First-principles data

HSE06 + spin-orbit coupling gives In0.1875Ga0.8125N/In0.1875Al0.8125N on GaN(0001) (remark: this method failed a lab check: barrier for holes) a hole barrier from the first layer into the second of 0.560 eV. HSE06 + spin-orbit coupling gives the interface of In0.1875Ga0.8125N with GaN on a (10−10) GaN substrate (remark: this method failed a lab check: barrier for holes) a hole barrier from the first layer into the second of 0.168 eV.